Computed values

We ran HSE06 on monoclinic In5GaAsPSb4 (Cm) and found that its energy of mixing from In5GaAs2Sb4 and In5GaP2Sb4 in the Cm structure is -0.080 meV/atom.